First-principles data

Q: What does SevenNet-0 (machine-learned potential) give for HfNbN2 [P-3m1]?
A: The lowest ω_opt(Γ) (< 0 if imaginary) is 83.68 cm⁻¹.

Q: What does r2SCAN meta-GGA give for ScYN2 [P4/mmm]?
A: The lowest ω_opt(Γ) (< 0 if imaginary) is -136.5 cm⁻¹.

Task: estimate the MACE-MPA-0 (machine-learned potential) result for CaPbGe2O6 [P4/mmm].
Answer: lowest ω_opt(Γ) (< 0 if imaginary) -104.7 cm⁻¹

Q: What does DFT-LDA give for LiInOTe [Pmm2]?
A: The lowest ω_opt(Γ) (< 0 if imaginary) is 57.57 cm⁻¹.